Computed values

Formula & Symmetry & Case & experiment & Method & Remark & Result \\
\hline
BaAu3Bi3 & P63/m & neutral Bi vacancy, 28-atom cell, from the pure elements & - & DFT-LDA & doubtful: it includes the strain energy of another functional's geometry & formation energy 1.73 eV \\
gallium aluminum antimonide (Ga$_4$AlSb$_5$) & I-4, no. 82 & (100)-oriented surface, 9.7-Å-thick slab & Al0.2Ga0.8Sb (alloy, F-43m): band gap = 0.94 eV (300 K, cast ingot, p-type 8.6e17 to 2.8e18 cm-3, optical) & r2SCAN meta-GGA & - & theoretical band gap 0.77 eV \\
Pd-In compound Pd$_2$In$_3$ & P-3m1, no. 164 & (11-20)-oriented surface, 6.8-Å-thick slab & - & SCAN+rVV10 & doubtful & density of states within about 0.2 eV of the Fermi level 0.377 states/eV per atom \\
zinc aluminum tin nitride (ZnAl$_2$SnN$_4$) & Pm, no. 6 & Bi$_\text{Sn}$, 1 in every 4 substituted & - & DFT (PBEsol) & - & theoretical widest gap near the Fermi level 0.789 eV; theoretical gap between filled and empty levels 0.000 eV \\
LaNi4Si & Cmmm & Hf substituting for La, 1 in 6 & - & r2SCAN+rVV10+SOC & - & density of states within about 0.4 eV of the Fermi level 0.604 states/eV per atom \\
Sr-Zn-Sn compound Sr$_3$Zn$_2$Sn$_4$ & C2/m, no. 12 & Sb$_\text{Sn}$ (3-fold site), 1 in every 12 substituted & - & DFT (PBEsol) & - & substitution energy -0.14 eV \\
SrBeAsH & P4/nmm & neutral As-on-Be antisite, 32-atom cell, from the pure elements & - & BEEF-vdW & doubtful: it includes the strain energy of another functional's geometry & formation energy 3.15 eV \\
Sc$_6$Ge$_2$PTe$_3$(010) surface & C2/m, no. 12 & 5.9-Å-thick slab & - & HSE06 hybrid DFT & - & density of states within about 0.2 eV of the Fermi level 0.453 states/eV per atom \\